Compound	System	Theory	Result
gaseous Te(CF3)	name: (trifluoromethyl)tellurium	ωB97X-D3(BJ)	tellurium–carbon distance 2.159 Å
gaseous TeMe(OMe)	-	PBE0-D3(BJ)	R(Te-C), central atom-ligand 2.128 Å; R(Te-O), central atom-ligand 1.962 Å; partial charge on the central Te from IAO population analysis 0.58 e; q_Bader(Te), central atom 0.78 e
gaseous TeMe(SH)	-	PBE0-D3(BJ)	R(Te-C), central atom-ligand 2.138 Å; R(Te-S), central atom-ligand 2.377 Å; partial charge on the central Te from IAO population analysis 0.30 e; q_Bader(Te), central atom 0.50 e
gaseous TeMe(NHMe)	-	PBE0-D3(BJ)	R(Te-C), central atom-ligand 2.145 Å; R(Te-N), central atom-ligand 2.012 Å; partial charge on the central Te from IAO population analysis 0.45 e; q_Bader(Te), central atom 0.67 e
gaseous TeMe(SMe)⁺	doublet, cation of: (methanethiolato)(methyl)tellurium	ωB97X-D3(BJ)	r(Te-C) (center to ligand) 2.110 Å; tellurium–sulfur distance 2.292 Å; C–Te–S interatomic angle 94 °
gaseous TeMe(OtBu)	-	PBE0-D3(BJ)	R(Te-C), central atom-ligand 2.128 Å; R(Te-O), central atom-ligand 1.962 Å; partial charge on the central Te from IAO population analysis 0.57 e; q_Bader(Te), central atom 0.78 e